At the transition-state theory on optB88-vdW//r2SCAN+rVV10 level, MoF6 adsorbed on aminated monoclinic HfO2(001), with 3.8 bridging NH2 and 3.8 bridging OH per nm² (1.06 nm² cell, gas at 10 Pa) (remark: not checked against measurements; includes a surface proton's move; the slab has a lower form) shows a log10 of the equilibrium fractional coverage by the intact molecule at 250 °C, ignoring reactions of -3.6.
According to r2SCAN+rVV10, bis(ethylcyclopentadienyl)ruthenium adsorbed on a full inhibitor layer of butyltrihydroxysilane (bound by Si(nBu)(OH)3 → SiC4H11O3* + ½ H2; 5.1 per nm²), less one molecule per cell, on clean Ru(0001) surface (1.57 nm² cell) (remark: the reference layer relaxed to a lower form) has a shortest H···H distance between the molecule and an inhibitor of 2.20 Å, a z(Ru, precursor) − z(top heavy atom, undisturbed layer) of 2.5 Å and an adsorbate net charge from Bader analysis of 0.01 e.
At the transition-state theory on optB88-vdW//r2SCAN+rVV10 level, the reaction Ru(EtCp)(dmpd) → C14H19Ru* + H* (by C-H scission; Ru(EtCp)(dmpd) = (2,4-dimethylpentadienyl)(ethylcyclopentadienyl)ruthenium) at a full inhibitor layer of 3-hexyne (bound by hexyne → C6H9* + ½ H2; 2.7 per nm²) on clean Cu(111) surface (1.48 nm² cell, gas at 10 Pa) (remark: not checked against measurements; an unconfirmed saddle; the inhibitors move aside, over an unknown barrier; with estimated vibrations) shows an Arrhenius parameter Ea for the rate constant from the adsorbed state at 250 °C of 1.72 eV, a log10 of the surface reaction rate constant relative to the adsorbed state, k in s⁻¹, T = 250 °C of -2.5 and a log10 of the reaction probability at 250 °C of -14.5.
According to transition-state theory on ωB97M-V//r2SCAN+rVV10, bis(ethylcyclopentadienyl)ruthenium adsorbed on a full inhibitor layer of butanethiol (bound by BuSH → C4H9S* + H*; 0.7 per nm²) on dried amorphous SiO2, with strained, exposed Si and 1.4 free OH per nm² (1.45 nm² cell, gas at 10 Pa) (remark: not checked against measurements; one patch of a glass that a learned potential made; the slab has a lower form; with estimated vibrations) has a log10 of the equilibrium fractional coverage by the intact molecule at 250 °C, ignoring reactions of -4.9.
According to rev-vdW-DF2//r2SCAN+rVV10, dimethylbis(methylcyclopentadienyl)hafnium adsorbed on clean (100)-oriented TiN surface (1.78 nm² cell) (remark: not checked against measurements) has a molecular adsorption energy (negative if bound) of -0.98 eV.
At the optB88-vdW//r2SCAN+rVV10 level, the reaction Ru(tmm)(CO)3 → Ru(tmm)(CO)2* + CO* (Ru(tmm)(CO)3 = tricarbonyl(trimethylenemethane)ruthenium) on Mo(110) surface covered by half a monolayer of oxygen on triply coordinated sites in a (2×1) pattern (1.12 nm² cell) (remark: not checked against measurements) shows a reaction energy before product desorption, relative to the separated reactants of -0.88 eV.
According to r2SCAN+rVV10, the reaction N-H* + Hf(NMe2)4 → N-Hf(NMe2)3* + HNMe2 (Hf(NMe2)4 = tetrakis(dimethylamido)hafnium) at a full inhibitor layer of benzoic acid (bound by PhCOOH + NH2* → C7H5O2* + NH3; 4.3 per nm²), less one molecule per cell, on amorphous Si3N4 with surface densities of 4.3 NH2 and 4.3 NH per nm² (1.16 nm² cell) (remark: not checked against measurements; its edge-sharing tetrahedra may be unusually reactive; one patch of a glass that a learned potential made; the slab has a lower form) has a reaction energy before product desorption, relative to the separated reactants of 2.27 eV and a reaction energy between isolated reactants and isolated products of 0.76 eV.
According to optB88-vdW//r2SCAN+rVV10, the reaction MoO2Br2 → MoO2Br* + Br* on clean W(110) surface (1.13 nm² cell) (remark: r2SCAN+rVV10 missed its lab check on barriers; a higher saddle may lie on the way; the saddle may be that of another motion) has a TS energy relative to separated reactants of -4.97 eV and a largest step barrier relative to a minimum on the path of 0.17 eV.
At the optB88-vdW//r2SCAN+rVV10 level, an inhibitor layer of ethanol (bound by EtOH + OH* → C2H5O* + H2O) on (0001) surface of wurtzite CoO bearing 5.7 bridging OH groups per square nanometre, representing cobalt native oxide (1.40 nm² cell) (remark: r2SCAN+rVV10 missed its lab check on layers' densities and losses; this method nearly closes the oxide's gap) shows a mean reaction energy of the molecules added between 0 and 0.7 per nm² of -0.17 eV.
According to transition-state theory on HSE06-D3(BJ)//r2SCAN+rVV10, the reaction O-H* + AlMe2(OiPr) → O-AlMe2* + iPrOH (AlMe2(OiPr) = isopropoxodimethylaluminium) at a full inhibitor layer of (dimethylamino)trimethylsilane (bound by SiMe3(NMe2) + H* → SiC3H9* + C2H7N; 2.7 per nm²) on amorphous Al2O3 with 7.2 OH per nm² (1.11 nm² cell, gas at 10 Pa) (remark: not checked against measurements; one patch of a glass that a learned potential made; the slab has a lower form; the top may be a constrained point on the way into the layer; with estimated vibrations) has a log10 of the surface reaction rate constant relative to the adsorbed state, k in s⁻¹, T = 250 °C of 2.7, a log10 of the rate constant of the reverse reaction in s⁻¹ at 250 °C of 2.6 and a log10 of the reaction probability at 250 °C of -6.9.